Computed values

Formula & Case & Method & Remark & Result \\
\hline
bilayer of GaSe-type Ga2SSe (Se-Ga-Ga-S from the bottom) on GaS midway between AbbA BaaB and AbbA CbbC stacking & stacking listed bottom to top, anions in uppercase, layers strained to a common in-plane lattice constant & r²SCAN+rVV10 & not checked against measurements & energy relative to AbbA BaaB stacking 13.99 meV per unit cell; interlayer spacing between the facing atomic planes 3.390 Å; electrostatic potential step (vacuum above minus below) -213.8 mV \\
a bilayer of GaSe-type GaInS2 (S-In-Ga-S from the bottom) on GaSe with its upper layer shifted 7/12 of the cell's long diagonal from AbbA AccA stacking & sites lettered from the bottom, anions in capitals, strained to a common lattice, AbbA BaaB is at 1/3 & r²SCAN+rVV10 & not checked against measurements & energy relative to AbbA BaaB stacking 11.27 meV per unit cell; interlayer spacing between the facing atomic planes 3.259 Å; electrostatic potential step (vacuum above minus below) 339.6 mV \\
bilayer of GaSe-type In2SSe (S-In-In-Se from the bottom) with its upper layer shifted 5/6 of the cell's long diagonal from AbbA AccA stacking & sites lettered from the bottom, anions in capitals, AbbA BaaB is at 1/3 & r²SCAN+rVV10 & not checked against measurements & energy relative to AbbA BaaB stacking 55.19 meV per unit cell; interlayer spacing between the facing atomic planes 3.504 Å; electrostatic potential step (vacuum above minus below) 356.0 mV \\
antiparallel bilayer of GaSe-type GaTe in AbbA AccA stacking & stacking notation starts at the bottom, capitals mark anions & optB86b-vdW & not checked against measurements; sensitive to the choice of valence shells & energy relative to AbbA BaaB stacking 87.88 meV per unit cell; interlayer spacing between the facing atomic planes 4.206 Å \\
an antiparallel bilayer of GaSe-type AlS on GaS with its upper layer shifted 5/6 of the cell's long diagonal from AbbA AccA stacking & sites lettered from the bottom, anions in capitals, strained to a common lattice, AbbA BaaB is at 1/3 & r²SCAN+rVV10 & not checked against measurements & energy relative to AbbA BaaB stacking 38.03 meV per unit cell; interlayer spacing between the facing atomic planes 3.575 Å; electrostatic potential step (vacuum above minus below) 16.5 mV \\
antiparallel bilayer of GaSe-type AlTe in AbbA AccA stacking & stacking notation starts at the bottom, capitals mark anions & LDA & not checked against measurements & energy relative to AbbA BaaB stacking 69.91 meV per unit cell; interlayer spacing between the facing atomic planes 4.170 Å \\